With scalar-relativistic r2SCAN, we obtain for the Te + Ba system (two neutral atoms in free space) (energetically most favorable electronic state identified) a HOMO energy at 0.8 Å of -3.76 eV, a HOMO energy at 0.9 Å of -3.66 eV, a HOMO energy at 1 Å of -3.08 eV, a HOMO energy at 1.1 Å of -2.43 eV, a HOMO energy at 1.2 Å of -2.51 eV and a HOMO energy at 1.3 Å of -2.32 eV.
With LAK on r2SCAN geometries, we obtain for an O atom (of a hydroxyl; neighbours Ga at 1.94 Å (which has 4 O), Zn at 2.11 Å (4 O), In at 2.24 Å (6 O); H at 0.974 Å; 0.97 Å from the defect) at interstitial H (charge +1; as a hydroxyl; nearest metals Ga at 2.3 Å, Zn at 2.6 Å, In at 2.6 Å, Zn at 3.1 Å and Zn at 3.4 Å) in low-density a-InGaZnO4 (ρ = 5.24 g/cm³) (remark: such values missed their lab check; a learned potential made the glass; the sign means little, as η is near 1) a ¹⁷O C_Q of -5.83 MHz and an EFG tensor asymmetry of 0.81.